First-principles data

## Rh in Fm-3m, He at an interstitial site, He at its preferred site, with 6 Rh in its coordination shell
r2SCAN meta-GGA results
shortest He-Rh interatomic distance: 1.84 angstrom
distance between the He atom and the closest Rh site of the perfect lattice: 1.64 angstrom